First-principles data

triclinic C14H12N2Se4 (P-1) | r2SCAN+D3(BJ) | density of states within about 0.4 eV of the Fermi energy: 0.092 states/eV per atom
BaIrRh2In4 (R-3m), +3% biaxial strain in the (11-20) plane | PET-OMAD-S (machine-learned potential) | average volume per atom: 22.9 Å³/atom
CdClI (P21/m), +3.6% uniaxial strain along [001] | HSE06+D3 (remark: doubtful) | mh* (harmonic average over directions): 0.683 m0
tetragonal NbSbO5 (P4/nmm) | SCAN+rVV10 | calculated band gap: 2.76 eV
tetragonal Sc4In3N7 (I4/mmm), I4/mmm configuration, 19% heteroatomic pairs | TPSS (remark: doubtful: it includes the strain energy of another functional's geometry) | energy relative to the I4mm ordering: -17.31 meV per atom
rhombohedral Ti3VCrN5 (R3m) | HSEsol (remark: doubtful) | average volume per atom: 9.0 Å³/atom
trigonal Hf2O (P-3m1) | HSE06 | average volume per atom: 15.1 Å³/atom
triclinic Mg4HfTiO8 (P-1) | r2SCAN-L (remark: doubtful: it includes the strain energy of another functional's geometry) | formation energy from the elements: -3.08 eV atom⁻¹